First-principles data

Hg5SSeTe3 (R3m, no. 160), (0001) in-plane biaxial strain of -1.6% by Stillinger-Weber (force field) => ΔE vs. the undeformed cell 3.682 meV/atom, avg. in-plane stress (+ = tension) -1.186 GPa
silicon dioxide (Cc, no. 9), (001) in-plane biaxial strain of -0.75% by non-SCC DFTB (tight binding) => ΔE vs. the undeformed cell 0.329 meV/atom, avg. in-plane stress (+ = tension) -0.505 GPa
Be8CoIrAl2 (P-4m2, no. 115), +1% strain along [100], no Poisson relaxation by PET-OMAD-S (machine-learned potential) => ΔE vs. the undeformed cell 0.958 meV/atom, uniaxial tensile stress (negative in compression) 3.294 GPa
WNi7 (P-6m2), +1.5% uniaxial strain along [1-100] by PET-OMat-S (machine-learned potential) => ΔE vs. the undeformed cell 1.939 meV/atom, uniaxial tensile stress (negative in compression) 3.654 GPa
Hf5Te4 (I4/m, no. 87), biaxially strained by +1% in the (001) plane, cell otherwise fixed by PET-MAD-S 1.6 (machine-learned potential) => ΔE vs. the undeformed cell 2.772 meV/atom, avg. in-plane stress (+ = tension) 1.762 GPa
Ba2Mg4GaSn3 (P-4m2, no. 115), +1.5% strain along [001], no Poisson relaxation by PET-OMat-S (machine-learned potential) => ΔE vs. the undeformed cell 1.247 meV/atom, uniaxial tensile stress (negative in compression) 0.928 GPa
Pt8SeS7 (P1, no. 1), uniaxial [010] strain of +0.8% by GFN1-xTB (tight binding) => ΔE vs. the undeformed cell 0.113 meV/atom, uniaxial tensile stress (negative in compression) 0.284 GPa
Fe2Mn3Pt (P-3m1, no. 164), biaxially strained by -3.6% in the (0001) plane, cell otherwise fixed by DFT (PBEsol) (remark: doubtful) => ΔE vs. the undeformed cell 61.28 meV/atom